{"compound": "Cs2KRhI6", "space_group": "Fm-3m", "method": "r2SCAN+rVV10", "electron density of states mass [m_e]": 1.2, "effective density of conduction states at 300 K [per cm³]": 3.2e+19, "distance to the next conduction band [eV]": 0.52, "hole mass [m_e]": 1.4, "hole density of states mass [m_e]": 5.3, "effective density of valence states at 300 K [per cm³]": 3e+20}
{"compound": "Rb4AgI2Br", "space_group": "P2/m", "method": "r2SCAN+rVV10", "electron density of states mass [m_e]": 1.3, "effective density of conduction states at 300 K [per cm³]": 3.8e+19, "distance to the next conduction band [eV]": 0.69, "hole mass [m_e]": 2.4, "hole density of states mass [m_e]": 5.0, "effective density of valence states at 300 K [per cm³]": 2.8e+20}
{"compound": "Tl2Cu2US4", "space_group": "C2/m", "method": "r²SCAN", "electron density of states mass [m_e]": 4.3, "effective density of conduction states at 300 K [per cm³]": 2.2e+20, "distance to the next conduction band of its spin [eV]": 0.07, "distance to the conduction bottom of the other spin [eV]": 0.44, "hole mass [m_e]": 1.6, "hole density of states mass [m_e]": 2.4}
{"compound": "CsCrSnS4", "space_group": "Pm", "method": "r2SCAN+rVV10", "electron density of states mass [m_e]": 1.0, "effective density of conduction states at 300 K [per cm³]": 2.6e+19, "distance to the next conduction band of its spin [eV]": 0.95, "hole mass [m_e]": 1.5, "hole density of states mass [m_e]": 3.6, "effective density of valence states at 300 K [per cm³]": 1.7e+20}
{"compound": "Li2Ce2O2TeSe", "space_group": "P4mm", "method": "r²SCAN", "electron density of states mass [m_e]": 2.4, "effective density of conduction states at 300 K [per cm³]": 9.4e+19, "distance to the next conduction band of its spin [eV]": 0.07, "distance to the conduction bottom of the other spin [eV]": 0.62, "hole mass [m_e]": 23, "hole density of states mass [m_e]": 8.7}
{"compound": "CaFeV(P2O7)2", "space_group": "P1", "method": "r2SCAN+U", "electron density of states mass [m_e]": 16, "effective density of conduction states at 300 K [per cm³]": 1.6e+21, "distance to the next conduction band of its spin [eV]": 0.01, "distance to the conduction bottom of the other spin [eV]": 1.95, "hole mass [m_e]": 21, "hole density of states mass [m_e]": 9.3}
{"compound": "HgPuV2O8", "space_group": "C2/m", "method": "r²SCAN", "electron density of states mass [m_e]": 16, "effective density of conduction states at 300 K [per cm³]": 1.6e+21, "distance to the next conduction band of its spin [eV]": 0.25, "distance to the conduction bottom of the other spin [eV]": 0.79, "hole mass [m_e]": 17, "hole density of states mass [m_e]": 12}
{"compound": "NiH6I2", "space_group": "C2/m", "method": "r2SCAN+rVV10", "electron density of states mass [m_e]": 8.4, "effective density of conduction states at 300 K [per cm³]": 6.1e+20, "distance to the next conduction band [eV]": 3.57, "hole mass [m_e]": 5.0, "hole density of states mass [m_e]": 9.1, "effective density of valence states at 300 K [per cm³]": 6.9e+20}
{"compound": "BaMoF7", "space_group": "P2_1/m", "method": "r2SCAN+U", "electron density of states mass [m_e]": 4.7, "effective density of conduction states at 300 K [per cm³]": 2.6e+20, "distance to the next conduction band of its spin [eV]": 0.00, "distance to the conduction bottom of the other spin [eV]": 0.67, "hole mass [m_e]": 38, "hole density of states mass [m_e]": 12}
{"compound": "K3Pu3TeS8", "space_group": "R-3m", "method": "r2SCAN+rVV10", "electron density of states mass [m_e]": 18, "effective density of conduction states at 300 K [per cm³]": 2e+21, "distance to the next conduction band of its spin [eV]": 0.00, "distance to the conduction bottom of the other spin [eV]": 0.15, "hole density of states mass [m_e]": 20, "effective density of valence states at 300 K [per cm³]": 2.3e+21}
{"compound": "TlSe-type KInS2", "space_group": "I4/mcm", "method": "r²SCAN", "electron density of states mass [m_e]": 0.33, "effective density of conduction states at 300 K [per cm³]": 4.7e+18, "distance to the next conduction band [eV]": 1.40, "hole mass [m_e]": 1.2, "hole density of states mass [m_e]": 3.7, "effective density of valence states at 300 K [per cm³]": 1.8e+20}
{"compound": "ZnBeS2", "space_group": "Cm", "method": "r²SCAN", "electron density of states mass [m_e]": 1.8, "effective density of conduction states at 300 K [per cm³]": 6e+19, "distance to the next conduction band [eV]": 0.06, "hole mass [m_e]": 0.93, "hole density of states mass [m_e]": 1.2, "effective density of valence states at 300 K [per cm³]": 3.2e+19}
{"compound": "CsYGeS3", "space_group": "P2_1/m", "method": "r2SCAN+rVV10", "electron density of states mass [m_e]": 1.8, "effective density of conduction states at 300 K [per cm³]": 6.1e+19, "distance to the next conduction band [eV]": 0.84, "hole mass [m_e]": 0.97, "hole density of states mass [m_e]": 3.0, "effective density of valence states at 300 K [per cm³]": 1.3e+20}
{"compound": "C15H10O3", "space_group": "Cc", "method": "r2SCAN+rVV10", "electron density of states mass [m_e]": 7.5, "effective density of conduction states at 300 K [per cm³]": 5.1e+20, "distance to the next conduction band [eV]": 0.00, "hole mass [m_e]": 6.0, "hole density of states mass [m_e]": 6.4, "effective density of valence states at 300 K [per cm³]": 4.1e+20}
{"compound": "K2TlRuCl6", "space_group": "P-1", "method": "r2SCAN+rVV10", "electron density of states mass [m_e]": 4.4, "effective density of conduction states at 300 K [per cm³]": 2.4e+20, "distance to the next conduction band of its spin [eV]": 0.95, "hole mass [m_e]": 4.9, "hole density of states mass [m_e]": 5.5, "effective density of valence states at 300 K [per cm³]": 3.3e+20}
{"compound": "Na2Cu(SO4)2·2H2O", "space_group": "P21/c", "method": "r²SCAN", "electron density of states mass [m_e]": 12, "effective density of conduction states at 300 K [per cm³]": 1e+21, "distance to the next conduction band of its spin [eV]": 0.00, "distance to the conduction bottom of the other spin [eV]": 3.68, "hole mass [m_e]": 9.3, "hole density of states mass [m_e]": 7.8}
{"compound": "ZnIn2Se4", "space_group": "P-42m", "method": "r2SCAN+rVV10", "electron density of states mass [m_e]": 0.15, "effective density of conduction states at 300 K [per cm³]": 1.5e+18, "distance to the next conduction band [eV]": 1.01, "hole mass [m_e]": 0.76, "hole density of states mass [m_e]": 1.7, "effective density of valence states at 300 K [per cm³]": 5.6e+19}
{"compound": "K3H2Br3", "space_group": "C2/m", "method": "r2SCAN+rVV10", "electron density of states mass [m_e]": 0.76, "effective density of conduction states at 300 K [per cm³]": 1.7e+19, "distance to the next conduction band [eV]": 0.68, "hole mass [m_e]": 3.3, "hole density of states mass [m_e]": 3.8, "effective density of valence states at 300 K [per cm³]": 1.9e+20}
{"compound": "CaPb3S4", "space_group": "Cmmm", "method": "r2SCAN+rVV10", "electron density of states mass [m_e]": 0.26, "effective density of conduction states at 300 K [per cm³]": 3.3e+18, "distance to the next conduction band [eV]": 0.23, "hole mass [m_e]": 0.16, "hole density of states mass [m_e]": 0.16, "effective density of valence states at 300 K [per cm³]": 1.6e+18}
{"compound": "Ca3NiMnO6", "space_group": "R-3c", "method": "r2SCAN+U", "electron density of states mass [m_e]": 5.6, "effective density of conduction states at 300 K [per cm³]": 3.3e+20, "distance to the next conduction band of its spin [eV]": 0.00, "distance to the conduction bottom of the other spin [eV]": 0.31, "hole mass [m_e]": 4.3, "hole density of states mass [m_e]": 6.8}
{"compound": "MnScN2", "space_group": "C2/m", "method": "r²SCAN", "electron density of states mass [m_e]": 1.8, "effective density of conduction states at 300 K [per cm³]": 6.1e+19, "distance to the next conduction band of its spin [eV]": 0.75, "hole mass [m_e]": 3.2, "hole density of states mass [m_e]": 7.6, "effective density of valence states at 300 K [per cm³]": 5.3e+20}
{"compound": "CsRb4I5", "space_group": "R-3m", "method": "r2SCAN+rVV10", "electron density of states mass [m_e]": 0.34, "effective density of conduction states at 300 K [per cm³]": 5e+18, "distance to the next conduction band [eV]": 0.33, "hole mass [m_e]": 3.3, "hole density of states mass [m_e]": 4.5, "effective density of valence states at 300 K [per cm³]": 2.4e+20}
{"compound": "LaTiO2N", "space_group": "P1", "method": "r²SCAN", "electron density of states mass [m_e]": 2.3, "effective density of conduction states at 300 K [per cm³]": 8.6e+19, "distance to the next conduction band [eV]": 0.35, "hole mass [m_e]": 0.72, "hole density of states mass [m_e]": 1.4, "effective density of valence states at 300 K [per cm³]": 4.3e+19}
{"compound": "penkvilksite-1M (Na2TiSi4O11·2H2O)", "method": "r²SCAN", "electron density of states mass [m_e]": 28, "effective density of conduction states at 300 K [per cm³]": 3.7e+21, "distance to the next conduction band [eV]": 0.00, "hole mass [m_e]": 13, "hole density of states mass [m_e]": 17, "effective density of valence states at 300 K [per cm³]": 1.7e+21}